DFT results

| formula | system | method | remark | result |
|---|---|---|---|---|
| β-Ga2O3 (space group C2/m) doped with 6.3×10²⁰ cm⁻³ Nb substituting for 1.67% of the Ga | dopants: neutral and periodic, site neighbors: 6 O, lattice: undoped r2SCAN, site symmetry: m, SOC: off | LAK on r²SCAN geometries | not checked against measurements; dopant states pin the Fermi level, so the carrier count is an estimate | Fermi level above the conduction band edge (undoped host with as many electrons in rigid bands) 0.692 eV; density of states at the Fermi level (undoped host with as many electrons in rigid bands) 1.2e+21 per eV per cm³ |
| heavily Sb-doped In2O3 (Ia-3) with 1.56% substitution on the In sublattice (4.8×10²⁰ cm⁻³) | periodic neutral impurity centers, 6 O in the first coordination shell, pristine r2SCAN lattice vectors, non-SOC calculation | r2SCAN meta-GGA | not checked against measurements; the Fermi level is uncertain | Fermi level above the conduction band edge 1.188 eV |
| α-Ga2O3 (R-3c) with Si on 1.56% of the Ga sites (6.5×10²⁰ cm⁻³) | periodic array of neutral dopants, at the undoped r2SCAN lattice, no spin-orbit coupling | TASK on r²SCAN geometries | not checked against measurements | Fermi level above the conduction band edge 0.821 eV |
| arsenic-doped diamond (Fd-3m, 1.56% of C sites substituted, 2.8×10²¹ cm⁻³) | neutral dopants in a periodic supercell, undoped r2SCAN lattice parameters, without SOC | LAK on r²SCAN geometries | not checked against measurements | Fermi level above the conduction band edge (undoped host with as many electrons in jellium) 0.411 eV |
| Si-substituted InN (P63mc, In-site dopant fraction 6.25%, dopant concentration 2.0×10²¹ cm⁻³) | neutral dopants in a periodic supercell, undoped r2SCAN lattice parameters, without SOC | HSE06 on r²SCAN geometries | not checked against measurements | Fermi level above the conduction band edge (undoped host with as many electrons in jellium) 2.175 eV |
| wurtzite CdS (P63mc) with an Ga-for-Cd substitution level of 2.78%, 5.5×10²⁰ per cm³ | periodic dopant array, charge state q = 0, cell fixed to the undoped r2SCAN+rVV10 lattice, no SOC | LAK on r²SCAN geometries | not checked against measurements | Fermi level above the conduction band edge (undoped host with as many electrons in rigid bands) 0.887 eV; density of states at the Fermi level (undoped host with as many electrons in rigid bands) 1.3e+21 per eV per cm³ |
| InAlP2 (P-4m2) with Te on 6.25% of the P sites (1.4×10²¹ cm⁻³) | ordered alloy, periodic array of neutral dopants, at the undoped r2SCAN lattice, no spin-orbit coupling | TASK on r²SCAN geometries | not checked against measurements | Fermi level above the conduction band edge (undoped host with as many electrons in rigid bands) 0.275 eV; density of states at the Fermi level (undoped host with as many electrons in rigid bands) 6.9e+21 per eV per cm³ |
| Zn2SnO4 (P4122):Ta_Sn 12.5%, 1.5×10²¹ cm⁻³ | neutral dopants in a periodic supercell, undoped r2SCAN lattice parameters, without SOC | LAK on r²SCAN geometries | not checked against measurements | Fermi level above the conduction band edge 1.273 eV |
| wurtzite CdS (P63mc) with an Cl-for-S substitution level of 1.39%, 2.8×10²⁰ per cm³ | periodic dopant array, charge state q = 0, cell fixed to the undoped r2SCAN+rVV10 lattice, no SOC | TASK on r²SCAN geometries | not checked against measurements | Fermi level above the conduction band edge 0.566 eV |
| CdTe:I (F-43m, N_I = 9.0×10²⁰ cm⁻³, 6.25% of Te sites) | periodic dopant array, charge state q = 0, cell fixed to the undoped r2SCAN+rVV10 lattice, no SOC | TASK on r²SCAN geometries | not checked against measurements; the sampled k-points may miss some valleys | Fermi level above the conduction band edge (undoped host with as many electrons in jellium) 1.040 eV |
| GaSb:S (F-43m, N_S = 2.7×10²⁰ cm⁻³, 1.56% of Sb sites) | periodic dopant array, charge state q = 0, cell fixed to the undoped r2SCAN+rVV10 lattice, no SOC | LAK on r²SCAN geometries | not checked against measurements; the sampled k-points may miss some valleys | Fermi level above the conduction band edge (undoped host with as many electrons in jellium) 0.348 eV |
| anatase TiO2:Ta (I41/amd) with Ta_Ti on 1.56% of Ti sites, 4.6×10²⁰ cm⁻³ | neutral dopants in a periodic supercell, undoped r2SCAN lattice parameters, without SOC | r2SCAN meta-GGA | not checked against measurements | Fermi level above the conduction band edge (undoped host with as many electrons in jellium) 0.212 eV |
| MgZnO2 (space group 26, Pmc2₁) with an Zr concentration of 6.6×10²⁰ cm⁻³ on Mg sites (3.12% of them) | non-SOC calculation, ordered alloy host at its undoped r2SCAN lattice constants, periodic neutral impurity array | LAK on r²SCAN geometries | not checked against measurements | Fermi level above the conduction band edge (undoped host with as many electrons in jellium) 1.087 eV |
| Zn2SnO4 (P4122):Mo_Zn 6.25%, 1.5×10²¹ cm⁻³ | periodic neutral impurity centers, 6 O in the first coordination shell, pristine r2SCAN lattice vectors, non-SOC calculation | r2SCAN meta-GGA | not checked against measurements | Fermi level above the conduction band edge (undoped host with as many electrons in jellium) 1.388 eV |